{"formula": "sodium gadolinium selenide NaGdSe2", "sg": "R-3m", "xc": "DFT-PBEsol", "unit-cell edge length a [Å]": 4.132, "c-axis lattice parameter [Å]": 20.62, "ρ [g cm⁻³]": 5.527, "mean distance to the closest neighbouring atom [Å]": 2.905, "minimum distance from Na to its nearest neighbors [Å]": 3.014, "distance from Na to its farthest first-shell neighbor [Å]": 3.014, "measured": "a = 4.166, c = 20.82 Å (NaFeO2 type)"}
{"formula": "Mo-Pt compound MoPt4", "sg": "I4/m", "case": "under biaxial strain of +0.5% in the (001) plane", "xc": "DFT-r2SCAN", "unit-cell edge length a [Å]": 6.268, "c-axis lattice parameter [Å]": 3.884, "ρ [g cm⁻³]": 19.07, "mean distance to the closest neighbouring atom [Å]": 2.743, "minimum distance from Mo to its nearest neighbors [Å]": 2.755, "distance from Mo to its farthest first-shell neighbor [Å]": 2.805}
{"formula": "indium aluminum sulfide InAlS3", "sg": "R32", "xc": "DFT-r2SCAN", "unit-cell edge length a [Å]": 6.339, "c-axis lattice parameter [Å]": 16.99, "ρ [g cm⁻³]": 4.011, "mean distance to the closest neighbouring atom [Å]": 2.458}
{"formula": "BaPAs", "sg": "P21/m", "xc": "DFT-PBEsol", "unit-cell edge length a [Å]": 4.972, "unit cell dimension b [Å]": 3.843, "c-axis lattice parameter [Å]": 8.254, "ρ [g cm⁻³]": 5.172, "mean distance to the closest neighbouring atom [Å]": 2.641, "mean bond length at the Ba site for 12-fold coordination [Å]": 3.446}